Simulation summary

formula; case; functional; remark; A_iso(¹¹⁵In) [MHz]; axial hyperfine parameter b for indium-115 (with A∥ = a + 2b) [MHz]
bixbyite indium sesquioxide; Si at the In position neighboring Mo at the In position (Si_In–Mo_In), charge +2, spin 1, on the In site with 6 O at a mean 2.19 Å and the In site with 6 O at a mean 2.19 Å, about C1 symmetry, nucleus: In with 6 O at 2.16 to 2.33 Å, 3.41 Å from the atom with the most spin; DD-PBE0 on HSE06 geometries; the isotropic part lacks core polarization; 82.8; 1.34